r2SCAN+rVV10 gives stannous sulfide (SnS) (space group No. 36) a ρ of 5.07 g/cm³, a formation energy with respect to competing phases of 7 meV per atom and a cohesive energy of 3.79 eV atom⁻¹. As measured, SnS (Pnma) has a cohesive energy of 682 kJ/mol (heats of formation). As measured, SnS (orthorhombic, Pnma) has a density of 5.08 g/cm³.
r2SCAN, with independent particles predicts that GdAg4Cd (space group F-43m) has an extinction coefficient k of the film at 365 nm of 2.73 and a thin-film refractive index (n) at λ = 365 nm of 1.52.